First-principles data

r2SCAN with half a core hole gives an O atom (of a hydroxyl; neighbours Ga at 1.93 Å (which has 4 O), Zn at 2.18 Å (4 O); H at 0.975 Å; 0.98 Å from the defect) at interstitial H (charge +1; as a hydroxyl; nearest metals Ga at 2.4 Å, Zn at 2.5 Å, Zn at 2.7 Å, Zn at 2.7 Å and Zn at 3.2 Å) in low-density a-InGaZnO4 (ρ = 4.75 g/cm³) (broadening width 1 eV, energies corrected to reproduce the experimental peak in ZnO) (remark: not checked against measurements; a learned potential made the glass) a peak cross-section of the O K-edge absorption (1st of 2 peaks) of 1.07 Mb and a peak cross-section of the O K-edge absorption (2nd of 2 peaks) of 1.49 Mb. LAK with a full core hole on r2SCAN geometries gives an O atom (neighbours In at 2.12 Å (which has 5 O), In at 2.17 Å (6 O), In at 2.20 Å (6 O), In at 2.30 Å (6 O)) in amorphous In-Ga oxide (In:Ga = 1:1) (defect-free, quenched sample 3, 1 eV broadening, energy scale calibrated to ZnO's measured peak) (remark: not checked against measurements; a learned potential made the glass) a peak cross-section of the O K-edge absorption (1st of 3 peaks) of 1.18 Mb, a peak cross-section of the O K-edge absorption (2nd of 3 peaks) of 0.83 Mb and a peak cross-section of the O K-edge absorption (3rd of 3 peaks) of 0.68 Mb. r2SCAN with a full core hole gives an O atom (neighbours Ga at 1.88 Å (which has 4 O), Ga at 1.89 Å (4 O), Zn at 1.99 Å (4 O)) in amorphous In-Ga-Zn oxide (In:Ga:Zn = 2:1:2) (defect-free, quenched sample 1, 1 eV broadening, energy scale calibrated to ZnO's measured peak) (remark: not checked against measurements; a learned potential made the glass) a peak cross-section of the O K-edge absorption (1st of 3 peaks) of 1.27 Mb, a peak cross-section of the O K-edge absorption (2nd of 3 peaks) of 1.14 Mb and a peak cross-section of the O K-edge absorption (3rd of 3 peaks) of 0.40 Mb.